Simulation summary

## amorphous oxide of In and Zn in the atomic ratio 1:5, Zn atom (bonded to 4 O; 3.45 Å from the defect) at an O vacancy holding two H (charge +2; as one H on metal and a hydroxyl; the missing O was bonded to 4 Zn; nearest metals Zn at 1.9 Å, Zn at 2.0 Å, Zn at 2.2 Å, Zn at 2.4 Å and Zn at 2.7 Å)
LAK on r2SCAN geometries results
remark: such values missed their lab check; a learned potential made the glass; the sign means little, as η is near 1
nuclear quadrupole coupling constant C_Q of ⁶⁷Zn: 22.2 MHz